[ωB97M-V//ωB97X-D3(BJ)] gas-phase dissociative ionization e⁻ + InMe(vinyl) → InMe⁺ + C2H3 + 2 e⁻ (remark: not checked against measurements): thermodynamic threshold energy at 0 K = 8.86 eV
[rev-vdW-DF2//r²SCAN+rVV10] amorphous SiO2 with 4.1 OH per nm², reaction Ru(C6H6)(chd) → Ru(C6H6)* + chd (Ru(C6H6)(chd) = (benzene)(1,3-cyclohexadiene)ruthenium) at a full inhibitor layer of bis(dimethylamino)dimethylsilane (bound by SiMe2(NMe2)2 + H* → SiC4H12N* + C2H7N; 2.1 per nm²), less one molecule per cell,, 1.45 nm² cell (remark: not checked against measurements; one patch of a glass that a learned potential made; other bonds change too; the reference layer relaxed to a lower form; the slab has a lower form): net reaction energy with reactants and products at infinite separation = 1.47 eV